DFT-HSE06 predicts that tetragonal Cd2 Co2 Hf1 Ir2 Zr1 [P-4m2, tetragonal] has a theoretical energy gap of 0.00 eV.
AK13 predicts that monoclinic Al1 As5 B2 Ga2 [Cm, monoclinic] has a direction-averaged hole mass m_h (harmonic mean) of 0.245 m_0.
LAK predicts that trigonal As2 O6 Ra1 [P-31m, trigonal] has a direction-averaged hole mass m_h (harmonic mean) of 2.255 m_0.
DFT-PBEsol predicts that rhombohedral Fe3 Ni1 Si4 [R3, rhombohedral] (5 GPa) has a unit cell dimension a of 6.185 Å, a unit-cell parameter c of 7.660 Å, a density of 6.646 g cm⁻³, a mean nearest-neighbour (NN) spacing of 2.267 Å, a minimum first-shell distance around Fe of 2.255 Å and a longest Fe–neighbour distance in the first coordination sphere of 2.720 Å.
MVS predicts that orthorhombic Ga1 In3 P2 Sb2 [Amm2, orthorhombic] has an average electron effective mass of 0.12 m_0.
Stillinger-Weber (force field) predicts that orthorhombic Cd3 Hg1 Se2 Te2 [Amm2, orthorhombic] has a lowest Γ-point phonon frequency excluding acoustic modes (imaginary reported as negative) of 54.16 cm⁻¹.
GAM gives tetragonal Ge1 Li2 Se4 Sr1 [I-42m, tetragonal] (0.5 GPa) a photon energy at which the absorption coefficient reaches 10 μm⁻¹ of 3.006 eV, an optical reflectivity at a wavelength of 589 nm of 21.89 %, a n at 589 nm of 2.758, a k (589 nm) of 0.010, a n at 193 nm of 1.974 and a k (193 nm) of 1.984.
PET-MAD-S 1.6 (machine-learned potential) predicts that monoclinic Mg4 Pb6 S5 Se4 Te1 [Pm, monoclinic] has a bulk modulus B_0 of 50 GPa.
DFT-HSE06 gives rhombohedral Ca3 O6 S1 [R-3, rhombohedral] (remark: doubtful) a direction-averaged hole mass m_h (harmonic mean) of 2.368 m_0.
DFT-r2SCAN predicts that hexagonal Al1 Cu10 Pt1 [P-62m, hexagonal] has a density of states N(E) averaged over approximately E_F ± 0.4 eV of 0.341 states/eV per atom.
HSE03+SOC gives Y2Ag2MgGa2 [P1] (P1 order) a density of states N(E) averaged over approximately E_F ± 0.4 eV of 0.507 states/eV per atom.
BLYP predicts that TiRu2MoN4 [P3m1] has a density of states N(E) averaged over approximately E_F ± 0.2 eV of 0.714 states/eV per atom.